Ruddlesden-Popper barium orthostannate (space group I4/mmm) by Boltzmann equation in the hybrid HSE06 -> coherence (tunnelling) conductivity normalised to total κ_L at 300 K (HSE06 + BTE) 4.23 %, lattice thermal conductivity anisotropy κ_max/κ_min at 300 K (HSE06) 1.36, κ_L along the lowest-κ_L direction (HSE06, 300 K) 4.22 W m⁻¹ K⁻¹, mode-averaged phonon linewidth normalized by frequency at 300 K with the HSE06 hybrid functional 2.6 %, average κ_L at 300 K (HSE06, BTE) 5.24 W m⁻¹ K⁻¹
In5As3S3 (space group Cm) by r²SCAN -> B_0 37 GPa
Ba4O3 (space group R-3m) by r²SCAN -> RMS Fermi velocity v_F,rms 3.70 10⁵ m/s, plasma frequency ω_p along a 2.67 eV, plasma frequency ω_p along b 2.67 eV, plasma frequency ω_p along c 1.66 eV, r2SCAN mean in-plane plasma frequency ω_p,∥ 2.67 eV
Ta-W compound TaW7 (space group P4/mmm), (113) facet by r²SCAN -> electron work function 4.47 eV
CuVO4 (space group Imma) by r2SCAN+U+rVV10 -> modulus of rigidity 49 GPa, elastic modulus (E) 127 GPa
Ce4C2Cl5 (space group Immm) by time-dependent r2SCAN -> main EELS peak energy (TDDFT) 28.3 eV
Sn2Zn2SbAs3 (space group C2) by HSE -> computed smallest valence-to-conduction band separation at the same k-point 0.53 eV
MgPd2Sb (magnesium palladium antimonide) (space group Fm-3m) by GGA-PBEsol -> V/N 16.8 Å³ per atom